Calculations on a Zn atom (in CH3O3Zn; bonded to 2 O, and to 2 O of the surface) of the adsorbed product of the step O-ZnMe* + O3 → O-Zn(OOOMe)* (earlier: ZnMe2 binds at O-H and loses Me as CH4) on α-cristobalite SiO$_{2}$(101) with 4.9 Q³ silanols/nm² (adsorbate coverage of 0.61 per nm²) with HSE06 ΔSCF on r2SCAN+rVV10 geometries (remark: not checked against measurements; the product may have lower forms) yield a core-level Zn 2p3/2 binding-energy shift (relative to Zn bonded to 2 C in gaseous ZnMe2) of -0.32 eV.
With HSE06 ΔSCF on r2SCAN+rVV10 geometries, we obtain for a surface Zn atom (bonded to 3 F and O, and to Cl of the adsorbate; 1.4 Å below the adsorbate-free surface's top heavy atom) beside reacted SiH2Cl2 (split into ClFH2Si (with F from the slab, with no bond to the surface) and Cl (on Zn)) on fluorinated wurtzite ZnO(10$\bar{1}$0) (F coverage 11.9 nm⁻²) (adsorbate coverage of 0.75 per nm²) (remark: its lab check passed, but had no case like this; the surface is metastable, as it has a lower form; other products may be lower) a Zn 2p3/2 chemical shift referenced to the substrate's own Zn 2p3/2 line of 0.85 eV.